FeCoPtNi [Pmmm, orthorhombic]; DFT (PBE) (remark: doubtful: it includes the strain energy of another functional's geometry); formation energy -0.14 eV per atom